Simulation summary

Q: What does HISS+SOC give for Ta2WMn(100) (Pmma) (8.9 Å film) (remark: doubtful: it includes the strain energy of another functional's geometry)?
A: The surface formation energy is 3.51 J m-2.

Q: What does DFT-LDA give for CuZn3Ga(010) (Cmcm) (23.0 Å film) (remark: doubtful: it includes the strain energy of another functional's geometry)?
A: The surface formation energy is 1.59 J m-2.

Task: estimate the r2SCAN+SOC result for TiPt2Zn2(001) (C2/m) (13.3 Å film) (remark: doubtful: it includes the strain energy of another functional's geometry).
Answer: surface formation energy 1.38 J m-2

Task: estimate the OFR2 result for RuNi5Al6(010) (Cmmm) (18.4 Å film) (remark: doubtful: it includes the strain energy of another functional's geometry).
Answer: surface formation energy 1.79 J m-2

Q: What does DFT (PBEsol) give for ZrTiSi4(100) (Pmma) (10.8 Å film)?
A: The surface formation energy is 1.73 J m-2.

Task: estimate the mBEEF result for the (001) surface of HfPtGe (Pnma) (11.5 Å film) (remark: doubtful: it includes the strain energy of another functional's geometry).
Answer: surface formation energy 2.17 J m-2

Task: estimate the AM05 result for Na2BaSiSe4(100) (I-42m) (7.4 Å film) (remark: doubtful: it includes the strain energy of another functional's geometry).
Answer: surface formation energy 0.32 J m-2

Task: estimate the MACE-MPA-0 (machine-learned potential) result for Zn4SSe2Te(11-20) (R3m) (10.0 Å film).
Answer: surface formation energy 0.23 J m-2